| formula | space group | case | method | result |
|---|---|---|---|---|
| WRuCo2 | I-4m2 | - | DFT (PBEsol) | density of states N(E) averaged over approximately EF ± 0.2 eV 1.122 states/eV per atom; average electron speed at the Fermi level 2.779 10⁵ m/s; spin polarisation near the Fermi level -0.39 %; shear modulus (VRH average) 132.0 GPa; Young's modulus (Voigt–Reuss–Hill average) 344.0 GPa; elastic stiffness constant C11 401.3 GPa |
| Al2Co3 | R-3m | - | optB88-vdW | density of states N(E) averaged over approximately EF ± 0.2 eV 1.180 states/eV per atom; spin polarisation near the Fermi level -71.13 %; max. atomic spin moment ms 0.909 μ_B |
| GaCuPdIr | F-43m | P = 2.5 GPa | optB88-vdW | density of states N(E) averaged over approximately EF ± 0.2 eV 0.364 states/eV per atom; average electron speed at the Fermi level 5.521 10⁵ m/s |
| RhTiHf2 | P4/mmm | using the Hf2MnRh cell parameters | MGGAC | density of states N(E) averaged over approximately EF ± 0.2 eV 1.015 states/eV per atom; average electron speed at the Fermi level 3.254 10⁵ m/s |